## Ti3RhPtIn3 (space group P-6)
r2SCAN meta-GGA results
N(EF): 0.47 per eV per atom

## NbPd2Ge3 (space group Pmc2_1, #26)
r2SCAN meta-GGA results
N(EF): 0.36 per eV per atom

## Ag5Au2Zn (space group Pbam, #55)
r2SCAN meta-GGA results
N(EF): 0.28 per eV per atom

## BaGe2 (space group P-3m1)
r2SCAN meta-GGA results
N(EF): 0.097 per eV per atom

## Pt7InGe2 (space group I4/mmm, #139)
r2SCAN meta-GGA results
N(EF): 0.34 per eV per atom

## Ca2Ag (space group P-62m, #189)
r2SCAN meta-GGA results
N(EF): 0.74 per eV per atom

## SrCa2PuSe4 (space group P2/m, #10)
r2SCAN+rVV10 results
N(EF): 0.26 per eV per atom

## Nb5W4 (space group I4/mmm, #139)
r2SCAN meta-GGA results
N(EF): 0.70 per eV per atom